Computed values

## nitrided SiO2 layer on Si(001), Si dangling bond (backed by three Si, a centre of the Pb family) near the interface, 1.0 Å deep in Si, measured from interface 1
HISS results
remark: one site in one model; one charge is only metastable; the same calculation in HSE06 failed its lab check
trap energy ET − EV for the +1/0 transition, referenced to the Si valence band: -0.14 eV

## Si dangling bond (two Si and one O back bonds) near the interface of Hf0.5Zr0.5O2 on Si(001) with a SiO2 interlayer, depth 0.6 Å in the Si, upper (001) face against SiO2, interface 1
HISS results
remark: one site in one model; one charge is only metastable; the same calculation in HSE06 failed its lab check
trap energy ET − EV for the 0/-1 transition, referenced to the Si valence band: 1.69 eV

## near-interface N-Si2 dangling bond in the Si4O5N2/Si(001) system, 3.7 Å into the a-Si4O5N2 from interface 2
DFT-HSE06 results
remark: one site in one model; one charge is only metastable; this method missed its lab check
trap energy ET − EV for the 0/-1 transition, referenced to the Si valence band: -0.05 eV

## near-interface N-Si2 dangling bond in the Si3N4/Si(001) system, 0.7 Å deep in Si, measured from interface 1
DFT-HSE06 results
remark: one site in one model; this method failed its lab check
trap energy ET − EV for the +1/-1 transition, referenced to the Si valence band: 0.03 eV
Ec − E(+1/-1), Si: 1.10 eV
+1/-1 trap level above the valence band edge of amorphous Si3N4: 1.54 eV
(+1/-1) charge transition level below the CBM of amorphous Si3N4: 2.90 eV

## N on Si's site near the interface of Al2O3 on Si(001), depth 3.5 Å in the Si, upper (001) face against Al2O3, interface 1
DFT-HSE06 results
remark: one site in one model; this method missed its lab check
trap energy ET − EV for the 0/-1 transition, referenced to the Si valence band: 0.82 eV

## O vacancy near an interface of the HfO2/SiO2/Si(110) stack, in the a-HfO2 film, 3.5 Å past its first interface with SiO2 (interface 2 of the stack), site's bonded neighbours: 3 Hf
HISS results
remark: one site in one model; one charge is only metastable; the glass itself may hold the carrier; the defect moves or rebonds away from this site; a lower structure may be missing; the same calculation in HSE06 missed its lab check
trap energy ET − EV for the +2/+1 transition, referenced to the Si valence band: 1.59 eV

## undercoordinated Si site (one dangling bond, three bonds to Si) occupied by N instead of Si near the interface between a film of HfO2 and its Si(001) substrate, bottom interface Si(001)/HfO2, no. 2, 0.7 Å on the Si side
HISS results
remark: one site in one model; a metastable level in HSE06; its depth differs with its charge; the same calculation in HSE06 missed its lab check
trap energy ET − EV for the -1/-2 transition, referenced to the Si valence band: 1.20 eV